First-principles data

amorphous oxide with a metal composition of In:Ga:Zn = 2:1:3, Ga atom (bonded to 4 O; 3.85 Å from the defect) at an O vacancy (charge +2; the missing O was bonded to 2 In and 2 Zn; nearest metals Zn at 2.5 Å, Zn at 2.5 Å, In at 2.5 Å, In at 3.0 Å and Zn at 3.1 Å); r2SCAN meta-GGA (remark: not checked against measurements; a learned potential made the glass; without the cell's charged background, about 0.2 eV higher per unit of positive charge; with the core hole its sign may differ); Ga 1s XPS binding energy shift (initial-state approximation) referenced to the mean of all Ga sites in the defect-free film: 0.13 eV; initial-state ΔBE(Ga 1s) vs. the same atom without the defect: -0.02 eV